First-principles data

Formula & Method & Remark & Schottky barrier height for electrons [eV] & Schottky barrier height for holes [eV] & lab value \\
\hline
CdAs$_{2}$O$_{6}$(10$\bar{1}$2) covered by Mo$_{3}$Ga(100) & r2SCAN+rVV10 with HSE06 band edges & this method failed a lab check: a barrier's change between two metals on one substrate & 0.45 & 3.77 & - \\
Gd/GaN(10$\bar{1}$0) stack & r2SCAN with HSE06 band edges & this method failed its lab check; 4f levels left out & 0.82 & 2.34 & - \\
VSb$_{2}$/ZnO(000$\bar{1}$) stack & r2SCAN with HSE06 band edges & this method failed its lab check & -0.24 & 2.74 & - \\
B$_{4}$C(010) covered by α-W(100) & r2SCAN+rVV10 with HSE06 band edges & this method failed a lab check: a barrier's change between two metals on one substrate & 2.37 & 1.41 & - \\
NaHF$_{2}$(01$\bar{1}$2) covered by Ta$_{2}$Ni(110) & r2SCAN+rVV10 with HSE06 band edges & this method failed a lab check: a barrier's change between two metals on one substrate & 1.60 & 7.81 & - \\
Au/6H-SiC(0001) stack & r2SCAN with HSE06 band edges & this method failed its lab check & 1.40 & 1.51 & Au on SiC (6H): Schottky barrier for electrons 1.95 eV (n-type, C-V), Schottky barrier for holes 1.43 eV (single crystal, (0001) face, p-type, IV) \\
ErZn12 on Ge(110) & r2SCAN with HSE06 band edges & this method failed its lab check; 4f levels left out & 0.49 & 0.16 & - \\
P6222 NbSi2(10-10) on Pnma Sb2Se3(100) & r2SCAN+rVV10 with HSE06 band edges & this method failed a lab check: a barrier's change between two metals on one substrate & 0.12 & 1.22 & - \\